Computed values

crystal & symmetry & theory & cell volume per atom [Å^3/atom] \\
\hline
Zn2SSe & P-4m2 & PBEsol & 20.7 \\